DFT results

AlB2-type chromium diboride (space group P6/mmm, #191), +1.5% (11$\bar{2}$0) biaxial strain by MACE-MPA-0 (machine-learned potential) -> lowest ω$_{opt}$(Γ) (< 0 if imaginary) 346.7 cm-1
Cu$_{3}$CdZn$_{2}$O$_{6}$ (space group P3m1, #156) by DFT (PBEsol) -> density of electronic states g(E) within roughly 0.4 eV on either side of the Fermi level 0.681 states/eV per atom, maximum site-projected spin moment 0.000 μ_B
CsKPdI$_{3}$Cl (space group Pm, #6) by SevenNet-l3i5 (machine-learned potential) -> heat of formation -1.18 eV/atom
orthorhombic perovskite barium metatitanate, shear strain of +0.75% between the [001] and [010] directions by r2SCAN meta-GGA -> total energy per atom referenced to zero strain 0.041 meV/atom, σ$_{shear}$ 0.132 GPa
BaSr$_{2}$Zn$_{3}$O$_{6}$ (space group C2, #5) by r2SCAN meta-GGA -> mean interatomic distance between barium and its 4 nearest neighbouring atoms 2.660 angstrom, mean interatomic distance between strontium and its 4 nearest neighbouring atoms 2.497 angstrom
CaLaAuCu (space group F$\bar{4}$3m, #216) by SOGGA -> cell volume per atom 23.1 Å^3/atom
GeSi$_{3}$ (space group P$\bar{4}$m2, #115), -1.5% (001) biaxial strain by r2SCAN meta-GGA -> lowest ω$_{opt}$(Γ) (< 0 if imaginary) 130.0 cm-1, mean phonon thermal conductivity κ$_{ph}$ at a temperature of 300 K 92.70 W/(m·K), κ$_{lat}$ ⊥ c at 300 K 96.57 W/(m·K), c-axis component of the lattice thermal conductivity tensor at 300 K 84.95 W/(m·K), direction-averaged lattice contribution to the thermal conductivity at 300 K with every element isotopically pure 103.7 W/(m·K); vs experiment: Si0.75Ge0.25 (alloy, amorphous): thermal conductivity 0.76 W/(m K) (298 K, sputtered film, out-of-plane), thermal conductivity 0.76 W/(m K) (298 K, cross-plane, sputtered film), thermal conductivity 0.76 W/(m K) (film, differential 3-omega)
ZrSi$_{2}$C$_{3}$ (space group Imm2, #44), under uniaxial strain of +3% in the [010] direction by r2SCAN meta-GGA -> lowest ω$_{opt}$(Γ) (< 0 if imaginary) 181.2 cm-1